First-principles data

| Compound | System | Theory | Remark | Result |
|---|---|---|---|---|
| clean AlN(10-10) slab | Pt atom (bonded to 3 C, and to 2 N of the surface) of adsorbed Pt(MeCp)Me3 (with a ligand detached from its metal), coverage 1.08 per nm² | PBEsol ΔSCF on r2SCAN+rVV10 geometries | not checked against measurements; partly dissociated, with a bond stretched by over 18%; less sure for a transition metal in a compound | core-level Pt 4f7/2 binding-energy shift (relative to Pt bonded to 8 C in gaseous Pt(MeCp)Me3) -0.21 eV |
| Ru(0001), with a quarter layer of O in hcp hollows (2×2) | Pt atom (bonded to 4 C, and to 3 Ru of the surface) of intact adsorbed Pt(MeCp)Me3, coverage 0.99 per nm² | RPBE ΔSCF on r2SCAN+rVV10 geometries | not checked against measurements; partly dissociated, with a bond stretched by over 18%; less sure for a transition metal in a compound | core-level Pt 4f7/2 binding-energy shift (relative to Pt bonded to 8 C in gaseous Pt(MeCp)Me3, after adding the adsorbate-free surface's work function) -1.55 eV |
| bare NiSi(010), in the setting Pnma, whose b is the shortest axis | Pt atom (in C2H6Pt; bonded to 2 C, and to 2 Si and 2 Ni of the surface) of reacted Pt(MeCp)Me3 (split into C2H6Pt (on Ni and Si), C6H7 (on Ni and Si) and CH3 (on Si)), coverage 0.89 per nm² | RPBE ΔSCF on r2SCAN+rVV10 geometries | not checked against measurements; the thin slab distorts; the surface is metastable, as it has a lower form; other products may be lower; less sure for a transition metal in a compound | core-level Pt 4f7/2 binding-energy shift (relative to Pt bonded to 8 C in gaseous Pt(MeCp)Me3, after adding the adsorbate-free surface's work function) -2.14 eV |
| clean Pt(111) | Pt atom (in C9H15Pt; bonded to 8 C) of the adsorbed product of the step Pt(MeCp)Me3 → C9H15Pt* + H* (Pt(MeCp)Me3 dissociates at a C-H bond of the ring's methyl), coverage 0.94 per nm² | PBEsol ΔSCF on r2SCAN+rVV10 geometries | not checked against measurements; the program warned about the relaxation's electronic state; the product may have lower forms; a charge-transfer final state, so the main line may lie higher; less sure for a transition metal in a compound | core-level Pt 4f7/2 binding-energy shift (relative to Pt bonded to 8 C in gaseous Pt(MeCp)Me3, after adding the adsorbate-free surface's work function) -0.14 eV |